[r²SCAN] WPt₅ intermetallic (space group P4/mmm, no. 123): frequency of the lowest Γ-point optical mode (negative values denote imaginary frequencies) = 44.11 1/cm
[PET-MAD-S 1.6 (machine-learned potential)] Ta₂NbS₄ (tantalum niobium sulfide) (space group Pm, no. 6): frequency of the lowest Γ-point optical mode (negative values denote imaginary frequencies) = 76.47 1/cm
[SevenNet-l3i5 (machine-learned potential)] GdGa₂Sb (gadolinium gallium antimonide) (space group P4/mmm, no. 123): frequency of the lowest Γ-point optical mode (negative values denote imaginary frequencies) = 50.48 1/cm
[PBEsol] Au₃PS₄ (space group I4̄2m, no. 121): frequency of the lowest Γ-point optical mode (negative values denote imaginary frequencies) = -36.63 1/cm
[LDA] Ca₂SbI (space group P3m1, no. 156): frequency of the lowest Γ-point optical mode (negative values denote imaginary frequencies) = 55.20 1/cm
[MACE-MPA-0 (machine-learned potential)] Ru₃Ni₅ intermetallic (space group Cmmm, no. 65): frequency of the lowest Γ-point optical mode (negative values denote imaginary frequencies) = 112.3 1/cm
[MACE-MPA-0 (machine-learned potential)] Pd₆AuCu intermetallic (space group P4/mmm, no. 123): frequency of the lowest Γ-point optical mode (negative values denote imaginary frequencies) = 89.06 1/cm
[PET-OMat-S (machine-learned potential)] Fe3Co3PdNi5 (space group Pmm2): frequency of the lowest Γ-point optical mode (negative values denote imaginary frequencies) = 102.5 1/cm